Calculated properties

Os4GeSi3 (P21), (100) surface | RPBE (remark: on (100), next to Os) | energy of CH4's fragments side by side in RPBE 0.29 eV
Ge2Ni(111) (Fm-3m) | RPBE (remark: on (111), C next to Ge, H to Ni) | energy of CH4's fragments side by side in RPBE 0.95 eV
AcCoSi(110) (P213) | RPBE (remark: on (110), C next to Ac and Co, H to Co and Si) | energy of CH4's fragments side by side in RPBE -0.02 eV
HoCoC2 (Amm2), (100) surface | RPBE (remark: on (100), nearest to Co and Ho) | energy of CH4's fragments side by side in RPBE -0.12 eV